Calculated properties

Compound; Symmetry; Case; Theory; Remark; Result; expt.
sinhalite (MgAlBO4); -; -; hybrid DFT (HSE06); -; theoretical band gap 8.26 eV; -
L-Mg2NF; -; -; r²SCAN+rVV10; -; theoretical band gap 2.91 eV; -
YMgPd; P-62m; -; DFT (r2SCAN); -; formation energy from the elements -0.69 eV per atom; -
zinc cyanamide; I-42d; -; DFT (r2SCAN); -; "a-axis lattice thermal conductivity at 300 K (r2SCAN, phonon BTE) 6.07 W/mK; r2SCAN lattice thermal conductivity κ_L in the b direction at 300 K from the phonon Boltzmann equation 6.07 W/mK; κ_L along c at 300 K (r2SCAN-BTE) 7.37 W/mK; phonon mean free path at 50% cumulative lattice thermal conductivity at 300 K (BTE, r2SCAN) 48.2 nm; lattice contribution to the thermal conductivity at 300 K (directional average, single isotope per element, r2SCAN + BTE) 6.60 W/mK; Γ_4ph/Γ_total of heat-carrying phonons at 300 K (r2SCAN, BTE) 30.2 %"; -
SNAS (Sr3Al3NbSi2O14); -; -; r²SCAN0; -; theoretical band gap 6.93 eV; -
tetraindium triselenide; Pnnm; (010) face; r²SCAN+rVV10; -; ionization potential (IP) 5.13 eV; -
Cu2FeO4; Imma; -; r²SCAN+U; without scattering by spins; "r2SCAN+U phonon thermal conductivity in the a direction at 300 K from Boltzmann transport theory 6.20 W/mK; lattice thermal conductivity along the b axis at 300 K (BTE, r2SCAN+U) 5.41 W/mK; c-axis lattice thermal conductivity at 300 K from the Boltzmann transport equation with r2SCAN+U 5.27 W/mK; phonon thermal conductivity κ_ph in the direction where it is highest, from the Boltzmann equation with r2SCAN+U at 300 K 6.21 W/mK; r2SCAN+U BTE mean phonon thermal conductivity at 300 K neglecting phonon-isotope scattering 5.65 W/mK"; -
YZrN2; R-3m; -; linear response in r²SCAN; -; electron-phonon coupling parameter λ_el-ph 0.46; -
Mg3HgS4; P-43m; -; hybrid DFT (HSE06); -; magnetization M 0.00 Bohr magnetons per atom; -
CuAlP2Se6; R3; -; vdW-DF-cx; -; theoretical band gap 0.81 eV; -
Y2CS; R-3m; -; DFT (r2SCAN); -; electron effective mass 0.19 m₀; -
MgMoN2; P63/mmc; (10-13) surface; DFT (r2SCAN); -; E_surf 2.78 J/m2; -
MnPd7; Fm-3m; (331) face; DFT (r2SCAN); -; E_surf 1.75 J/m2; -
Mg2HfN2; P-3m1; -; r²SCAN+rVV10; -; theoretical band gap 0.00 eV; -
ε-NbN; P63/mmc; (10-10) surface; DFT (r2SCAN); -; workfunction 3.42 eV; NbN (phase not stated): work function 3.92 eV
Ca3PtZn2; Pnma; -; DFT (r2SCAN); -; magnetization M 0.00 Bohr magnetons per atom; -
Ca3SnSe4; R-3m; temperature: 600, bands: hse06, carriers: electrons, doping: 19; strained cells' stresses (r²SCAN); -; longitudinal elastic modulus (AMSET input) 97 GPa; -
Bi2Ge3O9; P6_3/m; -; HSE06 with spin-orbit coupling; -; theoretical band gap 4.37 eV; -
Ge2Se3; P21/c; -; HSE06 with spin-orbit coupling; -; "HSE06 band gap including spin–orbit coupling 1.40 eV; E_inv (HSE06, negative for inverted bands) 1.75 eV; HSE06 topological band gap 0.00 eV"; -
Os2Al3; I4/mmm; -; DFT (r2SCAN); -; "crystallographic density D_x 11.21 g/cm³; energy relative to competing phases 12 meV per atom; cohesive energy per atom 5.96 eV per atom; total density of states (TDOS) at E_F 0.29 per eV per atom"; -
MnZrO3; R3c; -; derived from displacements and Berry phases for the dielectric response (r²SCAN); -; mean wavenumber of the polar vibrational modes 236 1/cm; -
Zr6Co2N; P2_1/c; (001) face, NM calculation; DFT (r2SCAN); -; E_surf 2.02 J/m2; -
Ca3TeSe2; Immm; -; r²SCAN+rVV10; -; average volume per atom 27.8 A^3/atom; -
BaAg2SiS4; I-42m; (211) face; r²SCAN+rVV10; -; E_surf 0.65 J/m2; -